Calculated properties

Os on Si's site in α-quartz SiO2 (space group P3221) (net spin 1 μB at charge +1 and 0 μB at charge 0) was studied in r²SCAN + one-dimensional multiphonon theory with HSE06 coupling (remark: the spin is unsure; from an extrapolated curve; such values missed their lab check badly, and real capture can be far faster), where its direct multiphonon capture cross-section at 300 K (hole capture at charge 0) equals 3.8e-20 cm².
Within ωB97M-V//ωB97X-D3(BJ), gaseous B(CH2tBu)Cl2 (name: dichloro(neopentyl)borane) is found to have a C 2p share of the orbital emptied by vertical ionization of 53 %, a Cl 3p share of the orbital emptied by vertical ionization of 31 %, a H 1s share of the orbital emptied by vertical ionization of 9 % and a root-mean-square radius of the orbital emptied by vertical ionization of 2.3 Å.